{"formula": "cubic yttrium aluminum nitride Y3AlN", "sg": "Pm-3m", "xc": "PBEsol", "mean density of states in a window of roughly ±0.4 eV centred on E_F [states/eV per atom]": 0.381}